Simulation summary

[r2SCAN+rVV10] HfCp2Me2 adsorbed on amorphous SiO2 with 4.1 OH per nm², 0.69 intact molecules per nm² (remark: one small patch, and a learned potential made the glass; the surface is metastable, as it has a lower form): shortest nonbonded distance from adsorbate C to surface H = 2.10 Å, largest change in Hf-C bond length on adsorption = -0.028 Å
[r2SCAN+rVV10] thiophene adsorbed on TiN(111), with a full layer of O in the places of the next N, and H on one O in three, coverage 1.08 per nm², intact (remark: an idealized termination): shortest nonbonded distance from adsorbate C to surface H = 2.10 Å
[r2SCAN+rVV10] pyrrole adsorbed on Si(100)-(2×1), with one H on each dimer atom, 0.85 intact molecules per nm²: shortest nonbonded distance from adsorbate C to surface H = 2.65 Å
[r2SCAN+rVV10] CF₂ on 4H-SiC(0001) terminated by one H atom per surface Si atom, 1.02 intact molecules per nm² (remark: at best metastable, as a reacted form is lower in r2SCAN+rVV10): shortest nonbonded distance from adsorbate C to surface H = 2.89 Å, largest change in C-F bond length on adsorption = 0.001 Å